Calculations on an O atom (bonded to 3 Hf at 2.03 to 2.11 Å; 2.5 Å from the defect's centre; 3.4 Å into the amorphous HfO2 from the interface) at interstitial O (charge -2; 2.8 Å into the amorphous HfO2 from the interface) in a stack of a-HfO2 on a-SiO2 with PBEsol ΔSCF on HSE06 geometries (remark: atoms' shifts narrowly missed their lab check; one small model of the interface; includes a wider rearrangement of the stack; atoms move off their sites) yield an E_B − ⟨E_B⟩ for O 1s (average taken inside the amorphous HfO2 without the defect) of -0.56 eV, an O 1s core-level shift in the initial-state approximation, relative to the average for atoms inside the amorphous HfO2 in the absence of the defect of -0.60 eV and a total minus initial-state O 1s BE shift, both measured from the mean line inside the amorphous HfO2 with the defect absent of 0.04 eV. Calculations on an O atom (neighbours Ga at 1.89 Å (which has 4 O), Zn at 2.03 Å (4 O), In at 2.23 Å (5 O), In at 2.39 Å (6 O)) in non-crystalline In–Ga–Zn oxide with [In]:[Ga]:[Zn] = 3:1:1 (defect-free, quenched sample 5) with r²SCAN ΔSCF (remark: not checked against measurements; a learned potential made the glass) yield an O 1s XPS binding energy shift vs. the mean over O atoms in the defect-free film of 0.11 eV. With r²SCAN ΔSCF, we obtain for an O atom (neighbours Zn at 2.02 Å (which has 4 O), Zn at 2.08 Å (4 O), In at 2.13 Å (5 O), In at 2.44 Å (6 O), In at 2.45 Å (5 O); 2.45 Å from the defect) at interstitial H (charge -1; as H on metal; nearest metals In at 1.9 Å, In at 1.9 Å, Zn at 2.3 Å, In at 2.7 Å and Ga at 3.3 Å) in non-crystalline In–Ga–Zn oxide with [In]:[Ga]:[Zn] = 3:2:1 (remark: not checked against measurements; a learned potential made the glass; usually not the lowest form at this charge; without the cell's charged background, about 0.2 eV higher per unit of positive charge) an O 1s XPS binding energy shift vs. the mean over O atoms in the defect-free film of -0.44 eV. Calculations on an O atom (neighbours Ga at 1.88 Å (which has 4 O), Ga at 1.91 Å (5 O), Ga at 2.07 Å (5 O)) in a-In-Ga-O (cation ratio In:Ga = 1:5) (defect-free, quenched sample 3) with LAK ΔSCF on r²SCAN geometries (remark: not checked against measurements; a learned potential made the glass) yield an O 1s XPS binding energy shift vs. the mean over O atoms in the defect-free film of -0.09 eV. With HSE06 ΔSCF on r²SCAN geometries, we obtain for La on Hf's site next to La on Zr's site in HfZrO4 [Pc] (polar orthorhombic phase, Hf and Zr in alternate (001) planes, charge 0, atom: O with 1 Hf at 2.06 Å, 1 Zr at 2.06 Å and 2 La at 2.42 to 2.43 Å, 2.4 Å from the defect) (remark: such values missed their lab check) an oxygen 1s core-electron binding energy minus its value at the same site in the defect-free lattice of -0.49 eV and an O 1s core-level binding energy shift relative to the average over O sites in the perfect crystal of -0.25 eV. Calculations on an O atom (bonded to 2 Si at 1.58 to 1.59 Å with an angle of 161°; 4.7 Å from the defect's centre; 4.9 Å into the amorphous SiO2 from the interface) at an O vacancy (charge 0; 2.0 Å into the amorphous SiO2 from the interface) in a stack of SiO2 on 4H-SiC(11-20) with r²SCAN ΔSCF on HSE06 geometries (remark: atoms' shifts narrowly missed their lab check; one small model of the interface) yield a ΔE_B(O 1s) relative to the same atom in the defect-free system of 0.02 eV. Calculations on an O atom (neighbours Zn at 1.86 Å (which has 2 O), Zn at 1.90 Å (4 O), Zn at 2.05 Å (4 O), Zn at 2.10 Å (4 O); 2.67 Å from the defect) at an O vacancy (charge 0; the missing O was bonded to 1 Ga and 3 Zn; nearest metals Zn at 1.4 Å, Ga at 1.7 Å, Zn at 2.5 Å, Zn at 2.7 Å and Zn at 2.8 Å) in a-Ga-Zn-O (cation ratio Ga:Zn = 1:2) with r²SCAN ΔSCF (remark: not checked against measurements; a learned potential made the glass) yield an O 1s XPS binding energy shift vs. the mean over O atoms in the defect-free film of -0.17 eV. Calculations on an O atom (bonded to 2 Si at 1.61 to 1.63 Å with an angle of 151°; 3.6 Å from the defect's centre; 5.4 Å into the amorphous SiO2 from the interface) at interstitial H (charge +1; 3.3 Å into the amorphous SiO2 from the interface) in a stack of a-Al2O3 on a-SiO2 with HSE06 ΔSCF (remark: atoms' shifts narrowly missed their lab check; one small model of the interface) yield a ΔE_B(O 1s) relative to the same atom in the defect-free system of 0.79 eV. With HSE06 ΔSCF on r²SCAN geometries, we obtain for an O atom (of a hydroxyl; neighbours Zn at 1.99 Å (which has 4 O), In at 2.35 Å (6 O), Zn at 2.42 Å (5 O); H at 0.968 Å; 0.97 Å from the defect) at interstitial H (charge -1; as a hydroxyl; nearest metals Zn at 2.4 Å, Zn at 2.7 Å, Zn at 2.7 Å, In at 2.8 Å and In at 2.9 Å) in amorphous In-Zn oxide (In:Zn = 1:3) (remark: a learned potential made the glass; it may ionize in a larger cell; metals trap two of the electrons, and in HSE06 such forms are almost never as stable as charge +1; includes a lasting rearrangement of the glass; without the cell's charged background, about 0.2 eV higher per unit of positive charge) an O 1s XPS binding energy shift vs. the mean over O atoms in the defect-free film of 0.91 eV. Calculations on the C_{P}-O_{P} complex in ZB InP (charge 0, atom: O with 3 In at 2.21 Å, part of the defect) with PBEsol ΔSCF on r²SCAN geometries (remark: such values missed their lab check; one k-point can split like atoms by about 0.3 eV) yield an O 1s core-level shift with respect to O_P in the +1 charge state of -0.62 eV. Calculations on the Hf_{Al}-V_{La} complex in rhombohedral LaAlO3 [R-3c, #167] (charge -2, atom: O with 1 Al at 1.81 Å, 1 Hf at 1.97 Å and 3 La at 2.71 to 2.78 Å, 2.0 Å from the defect) with HSE06 ΔSCF on r²SCAN geometries (remark: such values missed their lab check) yield an O 1s XPS chemical shift relative to the defect-free host of -0.15 eV. With HSE06 ΔSCF on r²SCAN+rVV10 geometries, we obtain for an O atom (bonded to C) of intact adsorbed CoCp(CO)2 on bare (10-10) face of GaN (coverage 1.01 per nm²) (remark: not checked against measurements) a core-level O 1s binding-energy shift (relative to O bonded to C in gaseous CoCp(CO)2) of -0.76 eV.